Sr6CSeCl6 (space group P4/mmm)
functional: PBEsol
polycrystalline shear modulus in the Voigt-Reuss-Hill approximation: 21.28 GPa
Hill-averaged Young's modulus: 53.62 GPa
C<sub>11</sub>: 91.78 GPa
C<sub>12</sub>: 10.93 GPa
C<sub>13</sub>: 12.08 GPa
C<sub>33</sub>: 82.04 GPa

Sc2InGaO6 (space group R3)
functional: MACE-MPA-0 (machine-learned potential)
polycrystalline shear modulus in the Voigt-Reuss-Hill approximation: 72.60 GPa
Hill-averaged Young's modulus: 190.2 GPa
C<sub>11</sub>: 281.7 GPa
C<sub>12</sub>: 138.5 GPa
C<sub>13</sub>: 104.0 GPa
C<sub>33</sub>: 249.8 GPa

Nb<sub>3</sub>VPt<sub>4</sub>Si<sub>4</sub> (niobium vanadium platinum silicide) (space group #6)
functional: PET-OMat-S (machine-learned potential)
polycrystalline shear modulus in the Voigt-Reuss-Hill approximation: 85.63 GPa
Hill-averaged Young's modulus: 225.9 GPa
ν<sub>VRH</sub>: 0.319
longitudinal sound speed in the polycrystalline material: 5.373 km/s
transverse elastic wave velocity in the polycrystal: 2.768 km/s
Θ<sub>D</sub> (elastic): 373.1 K

SrCuSe<sub>2</sub> (strontium copper selenide) (space group #123)
functional: SevenNet-0 (machine-learned potential)
polycrystalline shear modulus in the Voigt-Reuss-Hill approximation: 10.69 GPa
Hill-averaged Young's modulus: 29.72 GPa
C<sub>11</sub>: 89.44 GPa
C<sub>12</sub>: 52.85 GPa
C<sub>13</sub>: 20.33 GPa
C<sub>33</sub>: 59.59 GPa

Ba<sub>4</sub>Ga<sub>6</sub>O<sub>12</sub>S (space group #217)
functional: SevenNet-l3i5+D3(BJ) (machine-learned potential)
polycrystalline shear modulus in the Voigt-Reuss-Hill approximation: 18.61 GPa
Hill-averaged Young's modulus: 51.24 GPa
C<sub>11</sub>: 85.83 GPa
C<sub>12</sub>: 60.58 GPa
C<sub>44</sub>: 24.15 GPa
ν<sub>VRH</sub>: 0.376

KLaZr2O6 (space group P4/mmm)
functional: MACE-MPA-0 (machine-learned potential)
polycrystalline shear modulus in the Voigt-Reuss-Hill approximation: 79.35 GPa
Hill-averaged Young's modulus: 205.0 GPa
C<sub>11</sub>: 291.8 GPa
C<sub>12</sub>: 82.64 GPa
C<sub>13</sub>: 99.58 GPa
C<sub>33</sub>: 334.2 GPa

intermetallic TaMo<sub>6</sub>Cr (space group #8)
functional: MACE-MPA-0 (machine-learned potential)
polycrystalline shear modulus in the Voigt-Reuss-Hill approximation: 103.2 GPa
Hill-averaged Young's modulus: 277.1 GPa
ω<sub>max</sub>(Γ) of the simulation cell: 247.2 cm-1
ΔE vs. Cmmm order: -2.042 meV per atom
ν<sub>VRH</sub>: 0.343
longitudinal sound speed in the polycrystalline material: 6.333 km/s

intermetallic MnCu<sub>5</sub> (space group #65)
functional: PET-OMat-S (machine-learned potential)
polycrystalline shear modulus in the Voigt-Reuss-Hill approximation: 48.45 GPa
Hill-averaged Young's modulus: 129.3 GPa
ν<sub>VRH</sub>: 0.335
longitudinal sound speed in the polycrystalline material: 4.801 km/s
transverse elastic wave velocity in the polycrystal: 2.394 km/s
Θ<sub>D</sub> (elastic): 347.4 K